Calculated properties

We ran r²SCAN-L on NiIrMnTa (Pmmm, No. 47) and found that its magnetic moment per atom is 0.67 μB/atom. When Ni2TiMg (Fm-3m, No. 225) (on the lattice of MgZrNi2) is calculated with r²SCAN, the magnetic moment per atom is 0.00 μB/atom. When Co8Lu3Yb (P-4m2, No. 115) is calculated with PBEsol (remark: doubtful), the magnetic moment per atom is 0.69 μB/atom. When Co2FeLa (C2/m, No. 12) is calculated with HSE06, the magnetic moment per atom is 1.48 μB/atom. We ran PBEsol+SOC on EuMg2Au (Cmcm) and found that its magnetic moment per atom is 1.74 μB/atom. When CoRhFeSi (F-43m, No. 216) (+2% uniaxial strain along [001], other dimensions held) is calculated with HSE12s, the magnetic moment per atom is 1.50 μB/atom. We ran MN15-L on Ir3Ni (Pm-3m, No. 221) (remark: doubtful) and found that its magnetic moment per atom is 0.65 μB/atom. We ran PBEsol on Au4MnHf (P4/mmm, No. 123) (at 4 GPa) and found that its magnetic moment per atom is 0.66 μB/atom. When Co3Si (Pm-3m, No. 221) (+1.5% biaxial strain in the (111) plane, other dimensions held) is calculated with HISS, the magnetic moment per atom is 1.23 μB/atom. We ran BEEF-vdW on Co6Rh3Pd (Amm2, No. 38) and found that its magnetic moment per atom is 1.16 μB/atom. When CaMn2As2 (P-3m1) (+3% biaxial strain in the (0001) plane) is calculated with PBEsol (remark: not the ground state), the magnetic moment per atom is 0.99 μB/atom. When FeNb5 (P4/mmm, No. 123) (-0.8% biaxial strain in the (001) plane) is calculated with r²SCAN, the magnetic moment per atom is 0.09 μB/atom. We ran HISS on copper stannate (Pmma, No. 51) and found that its magnetic moment per atom is 0.20 μB/atom. We ran rVV10 on AlMn2Mo (Fm-3m, No. 225) (-1.5% biaxial strain in the (001) plane) and found that its magnetic moment per atom is 0.26 μB/atom. We ran PBEsol+SOC on K2CrOCl5 (Cm) and found that its magnetic moment per atom is 0.11 μB/atom. We ran PBEsol on MnCo (Pm-3m) and found that its magnetic moment per atom is 2.00 μB/atom.